DFT results

Ti2MnF9 [P-3m1], Zr substituting for Ti, 16.7% Zr
functional: r²SCAN
lattice constant a: 5.629 Å
lattice constant c: 6.890 Å
mean distance from the doped site to its 6 nearest neighbours: 2.012 Å
change in volume per atom: 2.689 %

Ti6CN2 [No. 136], point defect As_N, 1/8 substitution
functional: r²SCAN
lattice constant a: 5.021 Å
lattice constant c: 9.353 Å
mean distance from the doped site to its 6 nearest neighbours: 2.349 Å
change in volume per atom: 4.477 %

Ba2Ag3Al4Sn [P-4m2]
functional: r²SCAN
lattice constant a: 4.617 Å
lattice constant c: 11.37 Å

La3CuSnS7 [No. 173], point defect As_S (site 3 of 3), 1/28 substitution
functional: r²SCAN
lattice constant a: 10.35 Å
lattice constant c: 6.148 Å
mean distance from the doped site to its nearest neighbour: 2.316 Å
change in volume per atom: 0.534 %

Hf4CN [No. 65], point defect Ta_Hf (next to 2 C and 1 N), 1/16 substitution
functional: r²SCAN
lattice constant a: 7.564 Å
lattice constant b: 7.533 Å
lattice constant c: 3.278 Å
mean distance from the doped site to its 3 nearest neighbours: 2.199 Å
change in volume per atom: -0.977 %

Ir5Ge7 [No. 107]
functional: r²SCAN
lattice constant a: 8.029 Å
lattice constant c: 6.135 Å

In5N2As3 [Cm]
functional: r²SCAN
lattice constant a: 6.799 Å
lattice constant b: 20.43 Å
lattice constant c: 3.974 Å

Zr7C3N4 [Cm], Si substituting for C (site 2 of 3), 1 in 9
functional: r²SCAN
lattice constant a: 5.732 Å
lattice constant b: 3.311 Å
lattice constant c: 18.98 Å
mean distance from the doped site to its 6 nearest neighbours: 2.492 Å
change in volume per atom: 2.334 %

CaCu2O3 [Pmmn], Li substituting for Ca, 1 in 8
functional: r²SCAN
lattice constant a: 4.015 Å
lattice constant b: 10.09 Å
lattice constant c: 3.517 Å
mean distance from the doped site to its 6 nearest neighbours: 2.271 Å
change in volume per atom: -2.342 %

Ta5Nb3C4 [No. 8], point defect W_Nb (site 1 of 3), doped with 16.7% tungsten
functional: r²SCAN
lattice constant a: 11.24 Å
lattice constant b: 3.112 Å
lattice constant c: 10.78 Å
mean distance from the doped site to its 3 nearest neighbours: 2.144 Å
change in volume per atom: -0.897 %

RbAgI2 [No. 119], point defect Cl_I, 1/18 substitution
functional: HSE
lattice constant a: 4.557 Å
lattice constant c: 15.26 Å
mean distance from the doped site to its 2 nearest neighbours: 2.669 Å
change in volume per atom: -1.436 %

CdZnS2 [Pmm2], Se substituting for S (next to 4 Cd), 1 in 12
functional: r²SCAN
lattice constant a: 3.972 Å
lattice constant b: 12.16 Å
lattice constant c: 5.598 Å
mean distance from the doped site to its 4 nearest neighbours: 2.613 Å
change in volume per atom: 1.057 %

chalcopyrite-type zinc silicon phosphide
functional: HSE
lattice constant a: 5.406 Å
lattice constant c: 10.46 Å
lab value: a = 5.4, c = 10.441 Å (chalcopyrite, 298 K)

Ba5Ga2Sb [No. 69], point defect K_Ba (4-fold site), 1/20 substitution
functional: r²SCAN
lattice constant a: 12.39 Å
lattice constant b: 12.40 Å
lattice constant c: 16.84 Å
mean distance from the doped site to its 4 nearest neighbours: 3.683 Å
change in volume per atom: 0.348 %

Mg3AuAg2 [P4/mmm]
functional: r²SCAN
lattice constant a: 3.326 Å
lattice constant c: 9.673 Å
density: 7.535 g/cm³
mean distance to the nearest neighbour: 2.841 Å
shortest distance between two atoms: 2.824 Å

Pb3HfZr2O9 [No. 156], point defect Bi_Pb (site 3 of 3), 1/9 substitution
functional: r²SCAN
lattice constant a: 5.896 Å
lattice constant c: 7.293 Å
mean distance from the doped site to its 3 nearest neighbours: 2.231 Å
change in volume per atom: 0.097 %